DFT results

We ran LAK on Au2TiAl (space group Fm-3m) (remark: not checked against measurements; the lattice has imaginary phonons at 295 K in one or more functionals) and found that its ballistic-limit conductance per cross-sectional area, current crossing the (001) plane is 0.535 ×10¹⁵ S/m², its ballistic-limit conductance per cross-sectional area, current crossing the (110) plane is 0.552 ×10¹⁵ S/m², its ballistic-limit conductance per cross-sectional area, current crossing the (111) plane is 0.587 ×10¹⁵ S/m² and its orientation-averaged ballistic conductance per unit area is 0.559 ×10¹⁵ S/m².